Computed values

Compound	Symmetry	System	Functional	Remark	Result
monoclinic CrGaSe3	P21/m	two-dimensional structure, 1 layer	rVV10	-	net magnetic moment 0.60 μB per atom
monoclinic LiAuS2(100)	C2/m	16.8 Å film	BLYP	-	computed band gap 0.49 eV
monoclinic In5GaP6(100)	C2	18.5 Å film	r²SCAN+D3(BJ)	-	computed band gap 1.44 eV
MgZn3Se3Te	P3m1	neutral Mg interstitial, 32-atom cell, from the pure elements	r2SCAN	-	formation energy 1.03 eV
tetragonal Pb2CdSnTe4	P4mm	neutral antisite Sn on the Pb sublattice (Sn(Pb)) (site 2 of 2), 32-atom cell	r²SCAN+SOC	-	density of states within about 0.4 eV of the Fermi level 0.138 states/eV per atom
MnP-type PtSi	-	substitutional Be on the Pt site (Be(Pt)), 1 in 16	r2SCAN	doubtful	substitution energy 2.16 eV
tetragonal Ti5Fe4Ga	P4/mmm	-	SevenNet-0 (machine-learned potential)	-	bulk modulus 133 GPa
orthorhombic TlMo2O2Cl7	Pmmn	neutral vacancy on the Cl sublattice (V(Cl)) (site 2 of 3), 24-atom cell	r²SCAN+rVV10	-	net spin moment of the cell 3 μB; largest spin moment on one atom 0.825 μB
rhombohedral MgZn6O7	R3m	neutral vacancy on the Zn sublattice (V(Zn)) (site 3 of 6), 42-atom cell	r²SCAN+D3(BJ)	doubtful: the moment doesn't fit the electron count, so bands are partly filled on this k-mesh	net spin moment of the cell 1.85 μB; largest spin moment on one atom 0.379 μB
cubic Hf3ZrN	Pm-3m	substitutional C on the N site (C(N)), 1 in 8	PBEsol	-	density of states within about 0.4 eV of the Fermi level 0.859 states/eV per atom
monoclinic Cu4In3AlO8	C2/m	neutral vacancy on the Cu sublattice (V(Cu)) (2-fold site), 32-atom cell	HSE06	-	computed widest gap near the Fermi level 1.384 eV; computed gap between filled and empty levels 0.000 eV; net spin moment of the cell 1 μB; largest spin moment on one atom 0.310 μB
triclinic Pb7SnSe3Te5	P1	neutral antisite Se on the Pb sublattice (Se(Pb)) (site 5 of 7), 32-atom cell, from the pure elements	PBEsol	-	formation energy 1.94 eV